DFT results

Ti2Bi5Se12 (C2/m) by LDA -> volume 26.1 Å³/atom
tetragonal Rb₂VF₄ (I4/mmm, tetragonal), +0.5% biaxial strain in the (001) plane by HSE06 -> calculated band gap 3.23 eV
tetragonal NbTiC (P4/nmm, tetragonal) by r2SCAN (remark: doubtful) -> Drude plasma energy (along c) 1.742 eV, resistivity times mean free path, ρλ (along c) 71.58 10⁻¹⁶ Ω m²
hexagonal ordered Cd₂PtIn₀.₅Al₀.₅ (P-6m2, hexagonal) by r2SCAN -> density 10.49 g/cm³, mean distance to the nearest neighbour 2.734 Å, lattice constant a 4.521 Å, lattice constant c 8.780 Å, mean distance from the Cd site to its 11 nearest neighbours 2.988 Å
tetragonal Sc₂MnAgC (P4/mmm, tetragonal), +0.5% uniaxial strain along [001] by r2SCAN -> mean transverse strain -0.093 %
trigonal La₂CCl₂ (P-3m1, trigonal) by r2SCAN+SOC -> hole mass (harmonic mean over directions) 2.117 m_e
CoPtH6 (R-3) by HSE06 -> elastic constant C13 31.13 GPa, elastic constant C33 109.7 GPa, elastic constant C44 31.31 GPa, largest spin moment on one atom 1.019 μB, Poisson's ratio (Hill average) 0.222, longitudinal speed of sound in a polycrystal 3.536 km/s
Sr2HfPtO6 (C2/m), +1.5% biaxial strain in the (001) plane by r2SCAN -> volume 13.2 Å³/atom
trigonal ordered Na₀.₅Li₀.₅BeP (P-3m1, trigonal) by HSE06 -> lattice constant a 3.642 Å, lattice constant c 8.042 Å, density 1.975 g/cm³, mean distance to the nearest neighbour 2.367 Å, mean distance from Na to its 12 nearest neighbours 3.069 Å
trigonal MoRuIrO₆ (P3m1, trigonal), +1% biaxial strain in the (0001) plane by HSE12s -> magnetic moment 0.17 μB/atom
LaAlTe2 (Pm), -2.4% uniaxial strain along [001] by r2SCAN+SOC -> volume 29.4 Å³/atom
MoNi6In (P4/mmm) by BEEF-vdW -> volume 12.7 Å³/atom